First-principles data

Within rev-vdW-DF2 with spin-orbit coupling, a parallel bilayer of CdI2-type ZnBr2 on SnS2 in AbC AbC stacking (sites lettered from the bottom, anions in capitals, strained to a common lattice) (remark: not checked against measurements) is found to have a calculated band gap Eg of 1.51 eV.